Computed values

[r2SCAN+rVV10] TaCl₅ precursor or reactant on an unpassivated α-Al₂O₃(0001) surface, coverage 0.73 per nm², intact (remark: not checked against measurements): adsorption energy (negative if bound) = -2.98 eV
[RPBE-D3//r2SCAN+rVV10] ZnEt2 adsorbed on α-cristobalite SiO2(101) with 2.4 OSiMe3 and 2.4 OH per nm², coverage 0.61 per nm², intact (remark: not checked against measurements; distant slab atoms move, so it may depend on the cell's size; one of several forms of this termination): adsorption energy (negative if bound) = -0.74 eV
[CCSD(T)-corrected RPA+rSE//r2SCAN+rVV10] EtSH adsorbed on Si(111), with one H on each top Si atom, coverage 0.87 per nm², intact (remark: not checked against measurements): adsorption energy (negative if bound) = -0.25 eV
[r2SCAN+rVV10] AlMe2(OiPr) adsorbed on bare monoclinic HfO2(-111), coverage 0.76 per nm², intact (remark: not checked against measurements; counts from the monomer, though the vapour can be largely dimers): adsorption energy (negative if bound) = -3.51 eV